Calculated properties

[r2SCAN meta-GGA] F interstitial solute at the Sigma 3 (111) symmetric tilt grain boundary with [1-10] tilt axis in CsCl-type NiAl, most stable site, one solute atom per 0.57 nm²: shortest F-Al distance from the solute = 1.94 Å, shortest F-Ni distance from the solute = 2.56 Å, Bader charge of the F solute = -1.06 e, Voronoi volume of the F solute = 10.1 Å³
[optB88-vdW//rev-vdW-DF2] bond scission of adsorbed PFO that gives PF* and O* on molybdenum (110) (remark: the same calculation in rev-vdW-DF2 missed its lab check): activation barrier from the adsorbed reactant = 0.41 eV
[HSE06 hybrid DFT] indium gallium zinc oxide (R3m), Sc_Ga, with the pure elements as reservoirs (remark: a hybrid suits this metal reservoir poorly; not checked against measurements): formation energy with Fermi level in mid gap = -3.95 eV, most stable charge with Fermi level in mid gap = 0.00 e, formation energy with Fermi level at valence band top (charge 0) = -3.95 eV
[a mean-field microkinetic model on RPBE//rev-vdW-DF2 (worse than guessing on published processes)] thermal ALD of Ir on Ir(111) from Ir(EtCp)(CO)2, then O2, then H2, doses: 10 Pa for 2 s then 100 Pa for 10 s then 100 Pa for 10 s, with 5 s purges (remark: this model missed its lab check; the precursor already loosens a ligand as it lands; the model has no sink for the precursor's carbon, so any that stays limits growth; etching; that may be false, as this functional puts deposition too far uphill; etching may be this functional's error): net Ir growth per cycle (100 °C) = -40 atoms/nm², net Ir growth per cycle (200 °C) = -1300 atoms/nm², net Ir growth per cycle (300 °C) = -12000 atoms/nm², net Ir growth per cycle (400 °C) = -49000 atoms/nm²